First-principles data

1. rhombohedral Ga6Au12Ba (space group R-3m, rhombohedral): r²SCAN L* (CIELAB colour) 88, CIE a* -1, CIELAB b* 5, C* (CIELAB color) 5
2. trigonal Ba3SeS2 (space group P-3m1, trigonal): HSE06 computed band gap Eg 2.94 eV
3. orthorhombic Co2TiY2 (space group Immm, orthorhombic): r²SCAN resistivity × MFP, worst axis 46.2 ×10⁻¹⁶ Ω m²
4. La2RhIrAs2O2 (space group P-4m2), 193Ir Mössbauer spectrum: r²SCAN Ir isomer shift relative to Ir metal -0.62 mm/s